Calculated properties

When the gas-phase reaction Si2Cl6 → SiCl2SiCl3 + Cl is calculated with a collision-limit estimate on PBE0-D3(BJ) with Lindemann falloff (remark: not checked against measurements), the log10 of an upper bound on the rate constant in s⁻¹ (300 °C, in 100 Pa of N2) is -21.7.

When the gas-phase reaction Al(N(CH3)2)Cl2 → Al(N(CH3)2)Cl + Cl is calculated with a collision-limit estimate on ωB97M(2)//PBE0-D3(BJ) with Lindemann falloff (remark: not checked against measurements), the log10 of an upper bound on the rate constant in s⁻¹ (300 °C, in 100 Pa of N2) is -27.7.

When the gas-phase reaction Al(CH3)F2 → AlF2 + CH3 is calculated with a collision-limit estimate on CCSD(T)//PBE0-D3(BJ) with Lindemann falloff (remark: not checked against measurements), the log10 of an upper bound on the rate constant in s⁻¹ (300 °C, in 100 Pa of N2) is -14.9.

We ran a collision-limit estimate on ωB97M-V//PBE0-D3(BJ) with Lindemann falloff on the gas-phase reaction Al(N(CH3)2)2Cl → Al(N(CH3)2)Cl + N(CH3)2 (remark: not checked against measurements) and found that its log10 of an upper bound on the rate constant in s⁻¹ (300 °C, in 100 Pa of N2) is -15.5.

When the gas-phase reaction CH2CHC(O)CHCHCCH → CH2CHCO + CHCHCCH is calculated with a collision-limit estimate on ωB97M(2)//PBE0-D3(BJ) with Lindemann falloff (remark: not checked against measurements), the log10 of an upper bound on the rate constant in s⁻¹ (300 °C, in 100 Pa of N2) is -16.9.

We ran a collision-limit estimate on r2SCAN-D4//PBE0-D3(BJ) with Lindemann falloff on the gas-phase reaction Al(CH2CHCH2)(C2H5)2 → Al(C2H5)2 + CH2CHCH2 (remark: not checked against measurements) and found that its log10 of an upper bound on the rate constant in s⁻¹ (300 °C, in 100 Pa of N2) is -5.1.

When the gas-phase reaction HN(CH3)2 → CH3NH + CH3 is calculated with a collision-limit estimate on CCSD(T)//PBE0-D3(BJ) with Lindemann falloff (remark: not checked against measurements), the log10 of an upper bound on the rate constant in s⁻¹ (300 °C, in 100 Pa of N2) is -12.1.

When the gas-phase reaction SiCl3CH2CHCH2 → CH2CHCH2 + SiCl3 is calculated with a collision-limit estimate on PBE0-D3(BJ) with Lindemann falloff (remark: not checked against measurements), the log10 of an upper bound on the rate constant in s⁻¹ (300 °C, in 100 Pa of N2) is -8.8.